Calculated properties

1. Ba1 Hf1 La2 O6 [#14]: GGA-PBEsol cell parameter a 5.852 Å, b-axis length 6.343 Å, lattice parameter c 10.44 Å, mass per unit volume 7.079 g/cc, mean nearest-neighbor separation 2.185 Å, conventional unit cell angle β 123.4 deg
2. Ti1 W1 [#65]: GGA-PBEsol cell parameter a 3.137 Å, b-axis length 4.504 Å, lattice parameter c 4.426 Å, mass per unit volume 12.30 g/cc, mean nearest-neighbor separation 2.713 Å, smallest interatomic separation 2.713 Å
3. Mo1 Si6 W2 [#21], vanadium at the molybdenum position, 1 in 4: r2SCAN meta-GGA cell parameter a 4.581 Å, b-axis length 7.947 Å, lattice parameter c 6.555 Å, average nearest-neighbor distance at the 10-coordinate dopant site 2.575 Å, volume change per atom -0.503 %
4. SrCu2O2 [I41/amd], N substituting for O, 12.5% N: r2SCAN meta-GGA cell parameter a 5.472 Å, lattice parameter c 9.865 Å, average nearest-neighbor distance at the 2-coordinate dopant site 1.798 Å, volume change per atom 0.765 %
5. Fe1 Ni4 Pt2 [#166]: GGA-PBE cell parameter a 2.653 Å, lattice parameter c 43.94 Å, mass per unit volume 12.66 g/cc, mean nearest-neighbor separation 2.550 Å, smallest interatomic separation 2.472 Å
6. W$_2$Ni$_3$Si Laves phase: GGA-PBE cell parameter a 4.751 Å, lattice parameter c 7.546 Å, mass per unit volume 12.88 g/cc, mean nearest-neighbor separation 2.469 Å, smallest interatomic separation 2.339 Å
7. δ3-MoN, sulfur at the nitrogen position (SN) (site 2 of 2), 1 in 16: GGA-PBE cell parameter a 5.794 Å, lattice parameter c 5.731 Å, average nearest-neighbor distance at the 6-coordinate dopant site 2.373 Å, volume change per atom 2.774 %
8. Ge2 Sb1 Sc1 Te5 [#156], boron at the germanium position (BGe) (site 2 of 2), 1 in 8: rev-vdW-DF2 cell parameter a 4.197 Å, lattice parameter c 17.13 Å, average nearest-neighbor distance at the 6-coordinate dopant site 2.822 Å, volume change per atom -0.426 %